Y3PtAgAuIn3 [P-6] by DFT-r2SCAN -> ω_p 3.70 eV, square root of the mean-square Fermi velocity 5.78 ×10⁵ m/s, electrical resistivity times electron MFP 21.5 ×10⁻¹⁶ Ω m², ħω_p,min 2.48 eV, maximum plasma frequency 5.37 eV, ρ_0λ along the best axis 10.9 ×10⁻¹⁶ Ω m²
nickel iron selenide NiFe₂Se₄ [Cm] by DFT-r2SCAN -> ω_p 2.22 eV, square root of the mean-square Fermi velocity 2.88 ×10⁵ m/s, electrical resistivity times electron MFP 32.8 ×10⁻¹⁶ Ω m², ħω_p,min 1.93 eV, maximum plasma frequency 2.50 eV, ρ_0λ along the best axis 25.1 ×10⁻¹⁶ Ω m²
Ba2Au3AlGe4 [P-4m2] by DFT-r2SCAN -> ω_p 4.13 eV, square root of the mean-square Fermi velocity 6.49 ×10⁵ m/s, electrical resistivity times electron MFP 20.3 ×10⁻¹⁶ Ω m², ħω_p,min 2.31 eV, maximum plasma frequency 4.79 eV, ρ_0λ along the best axis 15.5 ×10⁻¹⁶ Ω m²
Ac3I2O10 [I4/mmm] by DFT-r2SCAN -> ω_p 0.71 eV, square root of the mean-square Fermi velocity 1.55 ×10⁵ m/s, electrical resistivity times electron MFP 155 ×10⁻¹⁶ Ω m², ħω_p,min 0.63 eV, maximum plasma frequency 0.76 eV, ρ_0λ along the best axis 130 ×10⁻¹⁶ Ω m²
intermetallic La₈PdSn₂ [C2/m] by DFT-r2SCAN -> ω_p 2.08 eV, square root of the mean-square Fermi velocity 2.44 ×10⁵ m/s, electrical resistivity times electron MFP 29.4 ×10⁻¹⁶ Ω m², ħω_p,min 1.72 eV, maximum plasma frequency 2.31 eV, ρ_0λ along the best axis 24.8 ×10⁻¹⁶ Ω m²
Y2NiSb [Pnma] by DFT-r2SCAN -> ω_p 1.93 eV, square root of the mean-square Fermi velocity 2.05 ×10⁵ m/s, electrical resistivity times electron MFP 30.0 ×10⁻¹⁶ Ω m², ħω_p,min 1.73 eV, maximum plasma frequency 2.23 eV, ρ_0λ along the best axis 22.4 ×10⁻¹⁶ Ω m²
ordered MgIn₁.₅Ga₀.₅ [Pmm2] by DFT-r2SCAN -> ω_p 8.19 eV, square root of the mean-square Fermi velocity 12.0 ×10⁵ m/s, electrical resistivity times electron MFP 9.25 ×10⁻¹⁶ Ω m², ħω_p,min 7.46 eV, maximum plasma frequency 8.73 eV, ρ_0λ along the best axis 8.24 ×10⁻¹⁶ Ω m²
intermetallic LaCu₂AlSn [P4/nmm] by DFT-r2SCAN -> ω_p 4.73 eV, square root of the mean-square Fermi velocity 6.56 ×10⁵ m/s, electrical resistivity times electron MFP 15.4 ×10⁻¹⁶ Ω m², ħω_p,min 4.17 eV, maximum plasma frequency 4.98 eV, ρ_0λ along the best axis 13.6 ×10⁻¹⁶ Ω m²
intermetallic Sc₃In₂ [R-3m] by DFT-r2SCAN -> ω_p 3.27 eV, square root of the mean-square Fermi velocity 3.28 ×10⁵ m/s, electrical resistivity times electron MFP 16.3 ×10⁻¹⁶ Ω m², ħω_p,min 2.99 eV, maximum plasma frequency 3.77 eV, ρ_0λ along the best axis 13.3 ×10⁻¹⁶ Ω m²
intermetallic YMgSn [Pnma] by DFT-r2SCAN -> ω_p 2.66 eV, square root of the mean-square Fermi velocity 3.83 ×10⁵ m/s, electrical resistivity times electron MFP 28.8 ×10⁻¹⁶ Ω m², ħω_p,min 2.13 eV, maximum plasma frequency 3.03 eV, ρ_0λ along the best axis 24.1 ×10⁻¹⁶ Ω m²
intermetallic BaAg₂Ga₂ [P4/nmm] by DFT-r2SCAN -> ω_p 4.32 eV, square root of the mean-square Fermi velocity 5.17 ×10⁵ m/s, electrical resistivity times electron MFP 15.4 ×10⁻¹⁶ Ω m², ħω_p,min 3.45 eV, maximum plasma frequency 4.69 eV, ρ_0λ along the best axis 12.5 ×10⁻¹⁶ Ω m²
intermetallic NiRh₃Ir₁₂ [P4/mmm] by DFT-r2SCAN -> ω_p 6.93 eV, square root of the mean-square Fermi velocity 5.19 ×10⁵ m/s, electrical resistivity times electron MFP 5.81 ×10⁻¹⁶ Ω m², ħω_p,min 6.07 eV, maximum plasma frequency 7.32 eV, ρ_0λ along the best axis 5.26 ×10⁻¹⁶ Ω m²